{"compound": "interstitial O in non-crystalline Ga-Zn oxide of metal ratio Ga:Zn = 5:1", "method": "HSE06", "remark": "a learned potential made the glass; not checked against measurements, and a related check on crystals missed", "σ of ε(0/-2) over sites [eV]": 0.18, "standard deviation over sites of the (0/-2) transition level above the valence band maximum [eV]": 0.17}
{"compound": "an O vacancy in amorphous In-Sn oxide (In:Sn = 9:1)", "method": "r2SCAN", "remark": "a learned potential made the glass; not checked against measurements; the RPA puts such levels lower in energy; some of its traps are shallow in r2SCAN, and may ionise in a larger cell; leaves out sites that trap nothing; at some sites another trap is over 1 eV lower", "σ of ε(+2/0) over sites [eV]": 0.51, "σ of ε(+2/0) over sites, after any downhill hop at each charge [eV]": 0.45, "site-to-site spread (SD) of the +2/0 CTL, both charge states held at one site [eV]": 0.47}
{"compound": "amorphous indium aluminum zinc oxide (In:Al:Zn = 3:1:2 in atomic ratio) with interstitial hydrogen", "method": "DD-PBE0", "remark": "a learned potential made the glass; not checked against measurements", "standard deviation of ε(+1/-1) across sites (hydride only for q = -1) [eV]": 0.21}
{"compound": "interstitial O in non-crystalline In-Ga oxide of metal ratio In:Ga = 1:5", "method": "HSE06", "remark": "a learned potential made the glass; not checked against measurements, and a related check on crystals missed", "σ of ε(0/-2) over sites [eV]": 0.19}
{"compound": "missing oxygen atom in amorphous In-Si-Zn oxide with In, Si and Zn in the atomic ratio 3:1:2", "method": "DD-PBE0", "remark": "a learned potential made the glass; not checked against measurements; leaves out sites that trap nothing; some of its traps are shallow in r2SCAN, and may ionise in a larger cell", "σ of ε(+2/0) over sites [eV]": 0.52, "σ of ε(+2/0) over sites, after any downhill hop at each charge [eV]": 0.43, "site-to-site spread (SD) of the +2/0 CTL, both charge states held at one site [eV]": 0.58}
{"compound": "amorphous indium magnesium zinc oxide (In:Mg:Zn = 3:1:2 in atomic ratio) with interstitial hydrogen", "method": "r2SCAN", "remark": "a learned potential made the glass; not checked against measurements; the RPA puts such levels lower in energy; some of its traps are shallow in r2SCAN, and may ionise in a larger cell", "σ of ε(+1/-1) over sites [eV]": 0.27, "σ of ε(+1/-1) over sites, after any downhill hop at each charge [eV]": 0.27}
{"compound": "substitutional H on an O site in amorphous gallium tin oxide (Ga/Sn = 1/1)", "method": "HISS", "remark": "a learned potential made the glass; not checked against measurements; some of its traps are shallow in r2SCAN, and may ionise in a larger cell; at some sites another trap is over 1 eV lower", "σ of ε(+1/-1) over sites [eV]": 0.41, "σ of ε(+1/-1) over sites, after any downhill hop at each charge [eV]": 0.55}
{"compound": "F on O's site in amorphous In-Ga-Zn oxide (In:Ga:Zn = 5:1:3)", "method": "HSE06", "remark": "a learned potential made the glass; not checked against measurements; some sites trap no further electrons; some of its traps are shallow in r2SCAN, and may ionise in a larger cell", "σ of ε(+1/-1) over sites [eV]": 0.26}
{"compound": "an O vacancy holding one H in amorphous In-Ga-Sn oxide (In:Ga:Sn = 4:1:1)", "method": "HSE06 (relaxed in HSE06)", "remark": "a learned potential made the glass; not checked against measurements; the RPA puts such levels lower in energy; some of its traps are shallow in r2SCAN, and may ionise in a larger cell; leaves out sites that trap nothing; at some sites another trap is over 1 eV lower", "σ of ε(+1/-1) over sites [eV]": 0.27, "σ of ε(+1/-1) over sites, after any downhill hop at each charge [eV]": 0.41}
{"compound": "amorphous aluminum tin zinc oxide (Al:Sn:Zn = 1:2:4 in atomic ratio) with interstitial hydrogen", "method": "r2SCAN", "remark": "a learned potential made the glass; not checked against measurements; the RPA puts such levels lower in energy; some of its traps are shallow in r2SCAN, and may ionise in a larger cell", "σ of ε(+1/-1) over sites [eV]": 0.21, "σ of ε(+1/-1) over sites, after any downhill hop at each charge [eV]": 0.25}
{"compound": "Cl on O's site in amorphous In-Zn oxide (In:Zn = 1:5)", "method": "HSE06", "remark": "a learned potential made the glass; not checked against measurements; some sites trap no further electrons; some of its traps are shallow in r2SCAN, and may ionise in a larger cell", "σ of ε(+1/-1) over sites [eV]": 0.49}
{"compound": "an O vacancy holding one H in amorphous In-Sn-Zn oxide (In:Sn:Zn = 1:1:1)", "method": "DD-PBE0", "remark": "a learned potential made the glass; not checked against measurements; some of its traps are shallow in r2SCAN, and may ionise in a larger cell; at some sites another trap is over 1 eV lower", "σ of ε(+1/-1) over sites [eV]": 0.41, "σ of ε(+1/-1) over sites, after any downhill hop at each charge [eV]": 0.30}
{"compound": "interstitial H in non-crystalline Sn-Zn oxide of metal ratio Sn:Zn = 2:1", "method": "DD-PBE0", "remark": "a learned potential made the glass; not checked against measurements", "standard deviation of ε(+1/-1) across sites (hydride only for q = -1) [eV]": 0.22}
{"compound": "interstitial O in amorphous In2O3", "method": "r2SCAN", "remark": "a learned potential made the glass; not checked against measurements, and a related check on crystals missed", "σ of ε(0/-2) over sites [eV]": 0.22, "standard deviation over sites of the (0/-2) transition level above the valence band maximum [eV]": 0.27}
{"compound": "missing oxygen atom in amorphous In-Hf-Zn oxide with In, Hf and Zn in the atomic ratio 3:1:2", "method": "HISS", "remark": "a learned potential made the glass; not checked against measurements; some of its traps are shallow in r2SCAN, and may ionise in a larger cell; leaves out sites that trap nothing; at some sites another trap is over 1 eV lower", "σ of ε(+2/0) over sites [eV]": 0.54, "σ of ε(+2/0) over sites, after any downhill hop at each charge [eV]": 0.45, "site-to-site spread (SD) of the +2/0 CTL, both charge states held at one site [eV]": 0.40}